HSE06-D3(BJ)//r2SCAN+rVV10 with a ωB97M-V cluster correction run on amorphous SiO2 with a surface OH density of 4.1 nm⁻², reaction O-H* + (O)2Ta(NMe2)3* → (O)3Ta(NMe2)2* + HNMe2 (later ligand exchange; following O-H* + Ta(NMe2)5 → O-Ta(NMe2)4* + HNMe2 and then O-H* + O-Ta(NMe2)4* → (O)2Ta(NMe2)3* + HNMe2; the grafted Ta is bonded to two O of the surface), simulation cell of area 1.45 nm² (remark: r2SCAN+rVV10 missed its lab check on barriers; a higher saddle may lie on the way; one patch of a glass that a learned potential made) finished: activation barrier = 0.69 eV, reverse barrier (from the adsorbed products) = 0.93 eV, overall barrier (largest rise from any state to a later one, desorption included) = 0.78 eV